Ru-Ga-Al compound Ru3Ga2Al, film, in (010) orientation,, about 13 Å thick ({110} on the underlying cubic axes), with In for the outermost Ga | BLYP | density of states within about 0.2 eV of the Fermi energy 0.974 states/eV per atom
Cs3K3Te2SSe3 (No. 146) | DFT (LDA) | cell volume per atom 38 Å^3/atom
InAuNiSn (C2/m), (010) surface, 6.2 Å film | DFT-HSE06 (remark: doubtful: it includes the strain energy of another functional's geometry) | surface energy γ 0.9 J/m2
Mg-Hf-Ni-Zn compound MgHfNiZn (No. 216), (110) surface plane, 4.4 Å film | DFT-r2SCAN | workfunction 4.1 eV
calcium cobalt platinum silicide (Ca2CoPt3Si4) (No. 115) | DFT-HSE06 (remark: doubtful: the cells may be in different spin or electronic states, so their differences needn't come from the stated change) | density of states within about 0.4 eV of the Fermi energy 0.332 states/eV per atom | spin polarization around the Fermi energy 1.47 % | largest single-site spin moment (m_max) 1.329 μ_B
ordered CdS0.2Te0.6Se0.2 (No. 8) | PET-MAD-S 1.6 (machine-learned potential) | enthalpy of formation -0.5 eV atom⁻¹
CaYPd6 (P-6m2), neutral Y interstitial, 24-atom cell, from the pure elements | optB88-vdW (remark: doubtful: it includes the strain energy of another functional's geometry) | E_f 2.4 eV
BaSrW2O8 (I-4m2), (100) surface, 11.8 Å film | HISS+SOC | calculated smallest valence-to-conduction band gap at the same k-point 6.957 eV